Simulation summary

| compound | space group | system | theory | remark | result |
|---|---|---|---|---|---|
| LaLuScCu₃ | I4/mmm | - | N12 | doubtful: it includes the strain energy of another functional's geometry | formation energy -0.14 eV/atom |
| K2CaMgF6 | Fm-3m | - | DFT (r2SCAN) | - | calculated Eg 7.70 eV |
| SrYCd₄ | I4̄m2 | - | DFT (r2SCAN) | - | mean nearest-neighbour (NN) spacing 2.950 Å; a-axis length 4.355 Å; unit cell dimension c 17.89 Å; average of the 3 shortest interatomic distances from the Cd site 2.762 Å |
| 2H-BaNiO₃ | P6₃/mmc | +1% (0001) biaxial strain | hybrid DFT (HSE06) | - | calculated smallest direct gap 3.240 eV |